crystal	theory	hole effective mass (harmonic mean over directions) [mₑ]
cubic boron monophosphide	optB88-vdW	0.294